According to r²SCAN, titanium incorporated on the gallium sublattice complexed with the oxygen vacancy in beta-Ga2O3 (Ga site with 6 O neighbours at a mean 2.00 Å and O site with 4 Ga neighbours at a mean 2.01 Å, magnetic moment 0 μ_B at q = +3 and 1 μ_B at q = +2) (remark: one charge is never the lowest (negative U); the pair isn't bound at some charges; the host also self-traps holes; such values missed their lab check) has a PL FWHM (0 K, hole capture, initial charge +2) of 0.55 eV.
According to r2SCAN + Kubo-Greenwood on PBEsol geometries, tungsten atoms randomly occupying aluminum lattice sites in RuAl (Pm-3m) (11.8 defects per 100 lattice sites, i.e. 24% of the Al sublattice, static lattice, directionally averaged) has a ρ0 of 134 μΩ-cm and a ratio of residual resistivity ρ0 to defect content of 11 μΩ cm per % of sites.
According to r²SCAN, an O atom (bonded to 2 In and 1 Ga at 1.79 to 2.08 Å) in amorphous In-Ga-Zn oxide (In:Ga:Zn = 3:1:1) (defect-free, quenched sample 8) (remark: such values missed their lab check; a learned potential made the glass) has a ¹⁷O quadrupole coupling C_Q (eQV_zz/h) of 4.92 MHz and an EFG asymmetry parameter η of 0.34.
According to PBEsol on HSE06 geometries, arsenic incorporated on the germanium sublattice complexed with the oxygen vacancy in rutile GeO2 (charge 0, spin 1/2, about Cs symmetry, nucleus: As with 5 O at 1.90 to 2.00 Å, part of the defect, 2.79 Å from the atom with the most spin) (remark: this charge is never the stable one; the isotropic part lacks core polarization; in a test radical the isotropic part was over 25% off the all-electron value) has a ⁷⁵As isotropic hyperfine coupling constant a_iso of 2119 MHz and a ⁷⁵As anisotropic hyperfine constant b (A∥ = a + 2b) of -3.18 MHz.
According to rev-vdW-DF2, *MoOI2 → *MoI2 + *O on Mo5Si3(110) (Si-terminated) (remark: this method missed its lab check; the saddle has no imaginary mode on a rigid slab) has a forward barrier Ea,fwd, referenced to the adsorbed reactant of 0.36 eV.
At the HSE level, Ru on Zr's site in ZrSiO4 (I41/amd) shows a PL FWHM (300 K, hole capture, initial charge -2) of 0.62 eV.
At the r2SCAN+rVV10 level, initially bare tetragonal SrTiO3(001), TiO2-ended, after adsorbing 0.8 HF per nm² (1.21 nm² cell) (remark: from a provisional projection) shows a mean ICOHP of the intact back bonds to Sr, Ti before the modification (surface O bonded to 1 H of the added atoms) of -2.64 eV and a mean ICOHP of the intact back bonds to Sr, Ti after the modification (surface O bonded to 1 H of the added atoms) of -1.52 eV.
According to ωB97X-D3(BJ), the transition state of the gas-phase ligand exchange Rh(hfac)(CO)2 + AlCl3 → RhCl(CO)2 + Al(hfac)Cl2 (singlet path, step 2 of 2; hfac: hexafluoroacetylacetonate) has a magnitude of ν_imag of 79 cm⁻¹, a length of the additional Rh-Cl bond between the two reactants of 2.78 Å, a Mayer bond order for the additional inter-reactant Rh-Cl bond of 0.28 and a total Hirshfeld charge of the reactant 1 fragment of 0.20 e.
According to HSE, N on O's site next to W on Hf's site in HfZrO4 (Pc) (polar orthorhombic phase, Hf and Zr in alternate (001) planes, charge 0, spin 1/2, on the O site with 2 Hf and 1 Zr at a mean 2.11 Å, about C1 symmetry, nucleus: O with 1 Hf at 2.02 Å and 2 Zr at 2.03 to 2.14 Å, 2.77 Å from the atom with the most spin) has a Fermi contact hyperfine coupling a_iso of ¹⁷O of -21.1 MHz, a ¹⁷O anisotropic HFCC A_aniso (A∥ = A_iso + 2A_aniso) of -2.45 MHz, a local spin population from Voronoi analysis of 0.025 electrons, a Ns↑ − Ns↓ in the atom's PAW sphere of 0.002 electrons and a p-orbital spin population in the atom's PAW sphere of 0.010 electrons.
According to PBEsol on r2SCAN geometries, an extra Co atom in amorphous SiOₓ with x = 1.75 (lowest-energy site per supercell, averaged over supercells) (remark: not checked against measurements; the glass is a bond-switching model) has an ε(2+/+) − Ev of 0.16 eV and an ε(+/0) − Ev of 1.11 eV.
According to r2SCAN ΔSCF, an O atom (neighbours Ga at 1.94 Å (which has 4 O), In at 2.22 Å (5 O), In at 2.22 Å (5 O), In at 2.30 Å (6 O); 1.67 Å from the defect) at an O vacancy (charge +2; the missing O was bonded to 2 In, 1 Ga and 1 Zn; nearest metals In at 2.0 Å, Ga at 2.1 Å, In at 2.6 Å, Zn at 2.8 Å and Zn at 3.2 Å) in a-In–Ga–Zn–O with cation ratio In:Ga:Zn = 3:1:2 (remark: not checked against measurements; a learned potential made the glass; includes a lasting rearrangement of the glass; without the cell's charged background, about 0.2 eV higher per unit of positive charge) has an EB(O 1s) − ⟨EB(O 1s, defect-free film)⟩ of 0.75 eV.
At the level of a mean-field microkinetic model on rev-vdW-DF2 (worse than guessing on published processes), thermal ALD of TaSi2 on Si-terminated TaSi2(10-12) from TaH3Cp2, then SiH2Cl2 (doses: 10 Pa for 2 s then 100 Pa for 10 s, with 5 s purges) (remark: this model missed its lab check; the model has no sink for the precursor's carbon, so any that stays limits growth; some by-products' volatility is assumed; saturation is unsure, as dense layers rebuild the surface; no growth of TaSi2, with solid SiC favoured; that may be false, as this functional puts deposition too far uphill) shows a net Si gain per ALD cycle at a substrate temperature of 300 °C of 0.00 atoms/nm², a net Ta gain per ALD cycle at a substrate temperature of 300 °C of 0.00 atoms/nm², a net Si gain per ALD cycle at a substrate temperature of 400 °C of 0.00 atoms/nm² and a net Ta gain per ALD cycle at a substrate temperature of 400 °C of 0.00 atoms/nm².
According to HSE06 ΔSCF on r2SCAN+rVV10 geometries, a surface O atom (bonded to 3 Zr, and to Zn of the adsorbate; 1.2 Å below the adsorbate-free surface's top heavy atom) beside intact adsorbed ZnEt2 on hydroxylated monoclinic ZrO2 (-111) facet with 4.5 μ-OH groups per nm² (0.75 nm⁻² coverage) (remark: its lab check passed, but had no case like this; a bond of the surface opens) has an EB(O 1s) (adsorbate-free surface E_vac = 0, calibrated to one experimental line) of 534.37 eV and an O 1s chemical shift referenced to the substrate's own O 1s line of -0.27 eV.
According to HSE, a Si dangling bond with three N back-bonds plus an added H atom near the interface between Si3N4 and the polar faces of GaN (1.0 Å inside the a-Si3N4 layer, measured from interface 2 with the N-face (000-1) of GaN) (remark: one site in one model) has a spin-only total magnetic moment of the supercell, charge state 0 of 0.00 Bohr magnetons.
At the r2SCAN+rVV10 level, a Hf atom (in C12H33HfN4; bonded to 4 N, and to O of the surface) of reacted Hf(NEtMe)4 (turned into C12H33HfN4 (with H from the slab, on O)) on Si3N4(0001) (β phase, OH: 6.0 nm⁻², NH: 6.0 nm⁻²) (0.67 nm⁻² coverage) (remark: the surface is metastable, as it has a lower form; other products may be lower) shows a shortest Hf–N bond length of 2.02 Å, a longest Hf-N bond distance of 2.40 Å, an adsorbate–surface Hf–O bond length of 2.17 Å and a perpendicular height above the outermost heavy atom of the adsorbate-free substrate of 2.2 Å.
At the optB88-vdW//rev-vdW-DF2 level, Ta(NH)Cl* + CH3* formation from Ta(CH3)(NH)Cl* on the (10-11) plane of ε-TaN with a terminating N layer (remark: the same calculation in rev-vdW-DF2 missed its lab check) shows a forward barrier Ea,fwd, referenced to the adsorbed reactant of 0.84 eV.